## Hg3Mg5S7Se (P3m1, No. 156), +2% biaxial strain in the (0001) plane
DFT (LDA) results
mh* (harmonic average over directions): 0.365 m₀